Relaxed structures from a DFT study of interstitial H near the interface of HfO2/SiO2 on Si(001)

They can include metastable forms and reference structures, such as a clean host or a free molecule. Learned potentials proposed many of the starting structures, and made any amorphous part.

A periodic cell (H9Hf66O260Si244, charge +1), relaxed in HSE06:
579
Lattice="10.8885 10.8885 0 -10.8885 10.8885 0 1.0762 -0.3654 37.9438" pbc="T T T"
O -8.039 13.621 0.143
O -2.573 8.113 0.209
O 2.854 13.627 0.176
O -2.573 19.002 0.189
Si -1.427 9.261 0.275
Si -6.859 14.74 0.29
Si 4.027 14.753 0.324
Si -1.44 20.165 0.258
Si 1.591 1.736 0.419
Si 1.994 7.043 0.392
Si -6.787 9.395 0.43
Si 4.083 9.386 0.426
Si 1.992 17.959 0.381
Si -3.695 6.98 0.512
Si 1.587 12.646 0.468
Si 7.489 12.677 0.545
Si -3.704 17.879 0.494
Si -1.725 3.57 0.605
Si -3.383 12.69 0.585
Si -1.717 14.471 0.636
Si 0.231 19.052 1.546
Si 0.237 8.143 1.558
Si -8.066 10.949 1.619
Si 2.816 10.944 1.627
Si 3.024 5.456 1.726
Si 5.621 8.205 1.749
Si -2.408 10.907 1.718
Si 8.464 10.91 1.705
Si -5.222 13.671 1.663
Si 5.67 13.663 1.661
Si 3.01 16.366 1.729
Si 0.09 2.766 1.847
Si -2.585 5.382 1.798
Si -5.261 8.203 1.756
Si -2.596 16.288 1.798
Si 0.09 13.673 1.892
Si -1.111 6.789 2.998
Si -9.369 9.544 2.995
Si 1.519 9.535 3.003
Si -3.858 9.577 3.05
Si 7.022 9.58 3.046
Si -6.625 12.27 2.978
Si 4.264 12.268 2.979
Si -1.114 17.693 2.99
Si 1.549 4.157 3.066
Si -6.555 6.811 3.131
Si 4.336 6.804 3.127
Si 1.553 15.066 3.088
Si -1.117 1.295 3.18
Si -3.968 4.105 3.155
Si -1.115 12.183 3.202
Si -3.974 15.004 3.157
Si -2.545 2.71 4.432
Si 0.206 5.488 4.439
Si -7.987 8.201 4.383
Si -2.491 8.165 4.367
Si 2.905 8.193 4.384
Si -5.265 10.921 4.381
Si 5.621 10.921 4.385
Si -7.97 13.629 4.373
Si -2.552 13.603 4.435
Si 2.923 13.633 4.377
Si 0.199 16.395 4.444
Si -2.493 19.061 4.365
Si -5.252 5.468 4.528
Si 5.635 5.472 4.535
Si -10.643 10.843 4.486
Si 0.249 10.838 4.498
Si -1.162 4.092 5.767
Si 4.242 4.084 5.795
Si -3.839 6.835 5.796
Si 1.561 6.846 5.774
Si 7.051 6.84 5.797
Si -6.61 9.549 5.755
Si -1.16 9.496 5.791
Si 4.278 9.546 5.756
Si -9.292 12.263 5.779
Si -3.917 12.258 5.775
Si 1.6 12.263 5.782
Si 6.976 12.257 5.774
Si -1.165 14.986 5.766
Si 4.248 14.973 5.798
Si 1.56 17.746 5.777
Si -1.159 20.392 5.787
Si 0.207 2.731 7.124
Si 2.902 5.474 7.127
Si -5.235 8.193 7.126
Si 5.655 8.195 7.129
Si -2.534 10.888 7.102
Si 8.358 10.891 7.104
Si -5.262 13.621 7.131
Si 0.206 13.621 7.121
Si 5.634 13.622 7.133
Si 2.904 16.367 7.123
Si -2.502 5.45 7.155
Si 0.2 8.159 7.158
Si -7.945 10.911 7.151
Si 2.946 10.909 7.153
Si -2.504 16.342 7.156
Si 0.199 19.057 7.159
Si -1.177 1.366 8.465
Si -3.893 4.086 8.489
Si 1.554 4.117 8.48
Si -6.6 6.814 8.479
Si -1.151 6.807 8.527
Si 4.288 6.811 8.478
Si -9.323 9.536 8.491
Si -3.869 9.549 8.488
Si 1.566 9.53 8.486
Si 7.024 9.551 8.488
Si -6.583 12.27 8.514
Si -1.179 12.252 8.459
Si 4.311 12.269 8.513
Si -3.898 14.974 8.484
Si 1.556 15.008 8.474
Si -1.149 17.7 8.524
Si 2.946 2.786 9.825
Si 5.641 5.448 9.847
Si -5.245 5.451 9.849
Si -7.941 8.185 9.846
Si 2.947 8.181 9.845
Si 0.162 10.87 9.811
Si 11.052 10.874 9.819
Si -2.549 13.597 9.836
Si 8.345 13.6 9.845
Si 2.95 13.679 9.819
Si 0.205 5.443 9.874
Si -2.529 8.18 9.863
Si 8.363 8.183 9.863
Si -5.202 10.913 9.857
Si 5.693 10.914 9.856
Si 0.208 16.335 9.868
Si 1.559 12.269 11.046
Si 1.557 1.382 11.062
Si -1.205 4.088 11.186
Si -3.905 6.821 11.206
Si 1.581 6.821 11.205
Si 6.984 6.82 11.197
Si -6.537 9.535 11.188
Si -1.188 9.54 11.247
Si 4.356 9.531 11.179
Si -1.208 14.975 11.168
Si 1.582 17.713 11.202
Si 4.31 4.106 11.255
Si 9.702 9.542 11.25
Si -3.866 12.246 11.27
Si 7.025 12.249 11.273
Si 4.312 14.997 11.254
Si 0.172 2.657 12.422
Si -7.926 10.975 12.388
Si 2.969 10.977 12.371
Si 0.168 13.543 12.4
Si -2.551 16.355 12.542
Si -2.551 5.472 12.558
Si 2.961 5.515 12.591
Si -5.208 8.183 12.624
Si 0.214 8.176 12.559
Si 5.682 8.178 12.616
Si -5.217 13.618 12.637
Si 5.673 13.622 12.638
Si 2.962 16.409 12.588
Si 0.216 19.065 12.561
Si -2.562 10.849 12.68
Si 8.328 10.852 12.683
Si 1.529 4.045 13.697
Si -9.224 9.604 13.73
Si 1.672 9.607 13.708
Si 1.522 14.931 13.671
Si -1.16 6.823 13.92
Si -6.612 12.204 13.911
Si -1.101 12.212 13.896
Si 4.276 12.202 13.902
Si 9.784 12.211 13.912
Si -1.164 17.705 13.904
Si -6.639 6.922 14.036
Si 4.258 6.911 14.03
Si -3.872 15.013 13.988
Si 7.01 15.016 14
Si -3.883 9.481 14.142
Si 7.001 9.479 14.132
Si 2.615 13.409 15.027
Si 0.041 16.067 15.033
Si 0.559 0.185 15.149
Si 2.619 2.516 15.052
Si 0.04 5.182 15.052
Si 0.567 11.076 15.124
Si -2.163 13.86 15.149
Si -2.167 2.973 15.161
Si -7.608 8.781 15.201
Si 3.282 8.769 15.175
Si -5.792 10.406 15.213
Si 5.092 10.401 15.205
Si -5.032 5.767 15.295
Si 5.865 5.754 15.294
Si 8.236 7.843 15.441
Si -2.648 7.847 15.463
O 1.56 1.395 15.587
O 1.563 12.287 15.581
O -1.049 14.971 15.642
O -1.056 4.088 15.651
O -3.829 6.767 15.754
O 7.058 6.765 15.756
H 0.817 5.802 16.147
H 0.829 16.693 16.117
O 3.045 3.315 16.402
O 3.047 14.247 16.353
O 0.314 10.235 16.515
O -2.734 13.095 16.475
O 8.159 13.095 16.491
O 2.489 8.629 16.637
H -5.518 10.834 16.615
H 5.364 10.826 16.608
O 0.324 21.146 16.556
O 5.16 5.343 16.704
O 5.139 16.279 16.709
O 2.506 19.557 16.677
O -1.974 18.99 16.927
O -1.99 8.087 16.964
Si 1.289 9.348 17.475
Si 1.296 20.258 17.52
Si 2.58 3.378 17.946
Si 2.583 14.292 17.896
O 6.468 14.418 17.927
O -0.852 5.923 18.014
Si -3.019 13.582 17.985
Si 7.863 13.603 17.993
O -4.439 14.356 17.958
O 1.065 14.889 18.036
O -0.85 16.813 17.96
O 1.064 3.985 18.074
Si -5.573 15.493 18.117
Si 5.314 15.529 18.113
Si -1.09 7.513 18.195
O 0.348 8.248 18.191
Si -1.09 18.401 18.159
O 0.346 19.138 18.198
O -1.668 3.48 18.48
O 2.646 12.798 18.48
O -1.672 14.376 18.457
O 3.818 4.203 18.622
Si -0.39 4.494 18.64
O 1.977 10.256 18.623
O -8.232 12.792 18.578
O 3.819 15.096 18.603
Si -0.391 15.391 18.599
O -8.923 10.26 18.697
O -3.325 12.332 18.937
O 7.492 12.372 18.946
O 5.946 5.535 19.288
O -4.954 5.569 19.292
Si 2.062 11.651 19.425
Si -8.825 11.646 19.527
O -1.855 18.626 19.604
O -1.819 7.775 19.654
O 0.563 12.135 19.843
O 0.565 1.259 19.921
O -4.195 10.058 19.974
O 6.679 10.072 19.966
O -0.175 4.711 20.218
Si -3.316 11.409 20.244
Si 7.543 11.431 20.238
O -0.176 15.611 20.177
O -1.734 11.09 20.499
O 9.13 11.13 20.462
Si -4.502 5.183 20.798
O 2.961 11.493 20.755
Si -4.512 16.051 20.8
O -7.96 11.478 20.879
Si -0.458 11.889 21.043
Si -0.502 1.017 21.078
O -3.062 4.535 21.086
O -3.07 15.403 21.101
Si -1.659 18.854 21.195
Si -1.671 7.987 21.255
Hf -4.879 8.784 21.286
Hf 6.021 8.789 21.284
O 5.291 15.038 21.434
O -4.516 6.649 21.514
O 6.381 6.635 21.497
O -5.611 15.036 21.46
O -3.802 12.1 21.614
O 7.075 12.109 21.621
O -0.499 19.814 21.587
O 3.247 5.744 21.688
O -0.537 8.941 21.728
O 3.278 16.664 21.668
Hf -1.176 4.449 21.824
O 4.179 8.22 21.84
Hf -1.166 15.32 21.785
O -0.862 2.398 21.923
O -6.727 8.246 21.907
O -0.822 13.272 21.883
O -3.038 8.542 22.049
O 7.881 8.521 22.015
O -1.529 17.439 22.048
O -1.564 6.562 22.085
O 2.852 14.055 22.122
O 2.841 3.149 22.21
Si 3.889 4.361 22.222
O 1.604 7.741 22.167
Si 3.899 15.264 22.177
O 1.567 18.579 22.172
O 0.264 11.172 22.312
Si 3.058 7.19 22.367
O 11.019 11.149 22.369
Si 3.033 18.082 22.384
O -5.451 10.251 22.571
O 5.434 10.261 22.55
Hf 3.156 11.947 22.642
Hf -7.762 11.928 22.789
O 0.413 15.646 23.114
Hf 0.698 20.115 23.128
O 0.381 4.796 23.158
Hf 0.771 9.258 23.159
Hf -3.308 6.631 23.335
O -8.299 9.957 23.3
O 2.684 10.024 23.304
Hf -3.289 17.501 23.281
Hf -4.299 11.737 23.497
Hf 6.582 11.746 23.505
O -5.986 12.825 23.557
O 4.849 12.789 23.56
O 1.562 1.804 23.737
O 1.664 12.694 23.726
O -4.42 5.004 23.843
O 3.857 15.472 23.838
O 3.86 4.583 23.88
Hf -0.394 12.43 23.934
O -2.004 15.715 23.911
O -4.391 15.904 23.868
Hf -0.477 1.526 23.977
O -2.037 4.878 23.971
O 3.397 7.194 24.026
O 5.922 7.604 24.029
O -2.437 12.832 24.007
O 8.39 12.894 24.018
O -5.001 7.607 24.061
Hf -6.428 9.192 24.121
Hf 4.507 9.213 24.145
O 3.368 18.095 24.054
Hf 1.833 3.817 24.188
Hf 1.875 14.705 24.161
Hf -0.407 16.896 24.645
Hf -0.453 6.05 24.713
O 0.604 7.856 24.695
O -2.11 18.273 24.743
O 0.58 18.719 24.659
O -2.144 7.456 24.779
O 6.381 10.138 24.825
O -0.148 10.634 24.761
O 10.525 10.582 24.772
O -4.652 10.164 24.888
Hf 5.054 5.943 24.992
Hf -3.352 14.475 24.997
Hf 7.501 14.515 25.037
Hf 5.041 16.808 24.998
O -7.174 11.251 25.06
O 3.948 11.117 25.231
O 0.1 3.044 25.282
O 0.156 13.91 25.264
O 1.375 5.474 25.441
O 1.417 16.377 25.396
O -4.303 12.585 25.503
O 6.553 12.576 25.534
Hf -6.341 13.106 25.693
Hf 4.522 13.1 25.717
O 2.706 2.992 25.905
O 2.71 13.915 25.902
Hf 2.167 7.297 26.023
O 3.685 8.701 25.97
O -7.196 8.802 26.017
O -5.255 14.931 25.97
O 5.578 14.907 25.966
Hf 2.161 18.214 26.011
O -4.169 6.298 26.332
O 6.67 6.399 26.412
O 3.757 5.995 26.508
O -2.193 9.787 26.513
O 3.766 16.935 26.52
O -1.08 6.009 26.598
O -1.013 16.842 26.556
Hf -3.974 10.656 26.716
Hf 6.778 10.741 26.732
Hf -2.435 18.318 26.738
Hf -2.538 7.601 26.778
O 8.465 9.608 26.751
Hf -0.244 10.415 26.813
Hf 10.449 10.378 26.823
O 1.385 0.748 26.853
O -2.915 3.78 26.936
Hf -7.889 10.505 26.885
O -2.868 14.666 26.889
O 1.265 20.02 26.871
O 1.394 9.116 26.967
Hf 3.227 10.402 27.005
O 1.614 11.616 26.962
O -0.866 12.317 27.104
O 9.841 12.294 27.061
Hf 0.912 2.685 27.173
Hf 1.007 13.553 27.177
O -6.226 11.848 27.345
O 4.643 12.028 27.472
O -4.329 8.874 27.562
O 5.644 9.434 27.644
Hf -4.357 4.994 27.92
Hf -4.357 15.809 27.891
O -0.838 7.948 28.002
O -0.825 18.762 28.013
O 1.925 6.832 28.07
O 1.949 17.797 28.055
O -0.51 3.91 28.203
O -3.617 12.049 28.154
O 7.191 12.081 28.242
O -0.462 14.783 28.207
O 2.234 3.727 28.332
O 2.25 14.703 28.339
Hf -1.993 13.399 28.361
Hf 8.839 13.396 28.398
Hf 3.376 5.385 28.47
O -2.814 6.212 28.547
O -5.972 14.611 28.484
Hf 3.416 16.39 28.518
O -2.771 17.008 28.516
O 4.896 14.729 28.562
Hf -0.887 5.873 28.739
O 5.175 6.426 28.845
O -5.652 6.494 28.842
Hf -0.837 16.719 28.775
O 3.118 9.557 28.94
O -8.093 9.737 28.852
O -0.194 10.3 28.919
O 10.599 10.302 28.889
Hf 0.912 8.487 28.988
Hf 0.884 19.406 28.975
Hf -5.3 12.761 29.193
Hf 5.551 12.903 29.246
Hf 5.401 8.367 29.322
O 0.894 1.857 29.366
Hf -5.11 8.416 29.392
O 0.944 12.772 29.407
O -3.58 14.358 29.39
O 7.291 14.411 29.435
O -5.489 10.552 29.658
O -7.169 12.428 29.907
O 3.661 12.417 29.943
O 0.189 6.991 30.135
O 0.251 17.825 30.123
Hf 2.32 2.963 30.239
O 7.135 8.348 30.164
O 5.472 10.789 30.169
Hf 2.345 13.931 30.232
O -1.609 12.767 30.252
O 9.255 12.784 30.278
O 2.865 5.113 30.363
O -3.502 8.259 30.372
O 2.883 16.056 30.392
Hf -7.305 10.403 30.527
Hf -0.009 11.418 30.587
Hf 10.864 11.378 30.585
Hf 3.407 10.44 30.7
O -1.326 4.691 30.756
H 6.151 10.608 30.846
O -1.342 15.565 30.753
O -6.463 8.546 30.907
O 1.162 9.405 30.87
O 0.953 20.285 30.877
O 4.399 8.633 31.037
O -5.028 13.398 31.242
O 5.812 13.5 31.291
Hf -2.969 14.153 31.387
Hf 7.922 14.194 31.417
O 1.92 0.907 31.607
O 1.062 3.727 31.704
Si 7.641 8.471 31.702
O 1.908 11.774 31.718
O 1.043 14.646 31.681
O 9.136 7.979 31.887
Si -3.15 8.448 31.935
Si -0.304 4.548 31.988
Si -0.328 15.44 31.997
O 3.524 3.427 32.058
O -3.801 4.982 32.108
O 7.4 10.032 32.123
O 3.47 14.339 32.096
O -3.819 15.832 32.069
Hf 0.237 18.81 32.113
O -1.667 7.931 32.157
Hf 0.32 7.918 32.151
O 2.425 7.251 32.29
O -3.417 9.989 32.321
O -0.993 10.964 32.274
O 9.837 10.983 32.272
O 2.379 18.164 32.269
Hf 2.532 5.218 32.463
Si -6.055 13.51 32.511
Hf 2.485 16.144 32.472
O 0.362 5.873 32.617
O 6.562 7.626 32.643
O -3.029 12.619 32.613
O 7.787 12.627 32.601
Si 4.793 13.564 32.56
O 0.304 16.771 32.637
O -7.707 9.884 32.69
O -4.337 7.631 32.766
O 3.171 9.902 32.846
Si -2.46 11.155 32.931
Si 8.354 11.155 32.876
O -6.653 12.036 32.866
O 4.209 12.082 32.943
O 4.736 16.911 32.947
O 4.754 6.025 32.956
Hf -6.848 8.006 32.971
Si -8.165 11.405 32.994
O -1.128 3.642 33.085
Si -4.506 5.996 33.113
Si 6.406 6.002 33.056
Hf 4.048 7.997 33.053
Si 2.709 11.433 33.123
O -1.127 14.532 33.104
O -5.456 14.207 33.852
O 5.394 14.268 33.896
O 0.199 19.644 33.903
O 0.309 8.713 33.954
O 1.903 0.81 34.312
O 2.452 5.225 34.418
O 1.865 11.731 34.415
O 2.433 16.157 34.423
O -3.729 5.871 34.536
O 7.175 5.913 34.483
O 8.127 10.933 34.483
O -2.611 10.991 34.551
Si -0.92 3.437 34.746
Si -0.927 14.377 34.769
O 3.405 18.568 34.824
O 3.397 7.632 34.88
O 0.612 2.904 35.087
O 0.6 13.849 35.129
O -1.635 7.453 35.245
O 8.799 13.338 35.205
O -1.666 18.39 35.238
O 3.479 2.542 35.328
O -1.31 4.887 35.323
O -2.112 13.428 35.268
O -1.299 15.842 35.316
Si -0.144 8.126 35.382
O 3.456 13.476 35.38
Si -5.783 13.687 35.382
Si 5.085 13.725 35.419
Si 2.428 17.407 35.445
Si -0.176 19.068 35.356
Si 1.946 1.971 35.456
Si -2.431 6.066 35.503
Si 2.427 6.45 35.472
Si 7.77 12.119 35.534
O -4.691 12.466 35.514
O 6.169 12.495 35.519
Si 1.922 12.919 35.527
Si -2.442 16.996 35.487
Si -3.078 12.154 35.572
O 0.914 6.959 35.732
O 0.917 17.932 35.691
O -0.085 9.204 36.62
O -5.458 14.685 36.628
O -0.116 20.136 36.604
O 5.426 14.71 36.666
O 1.862 1.27 36.908
O 2.842 5.882 36.932
O 2.829 16.832 36.907
O -3.052 6.018 36.996
O 8.13 11.67 37.032
O 1.831 12.215 36.973
O -3.079 16.933 36.973
O -2.737 11.699 37.069
H -0.171 3.631 37.219
H -5.063 9.599 37.161
H 5.798 9.588 37.151
H -0.164 14.529 37.249
O -6.795 7.9 37.9
O 4.081 7.882 37.9
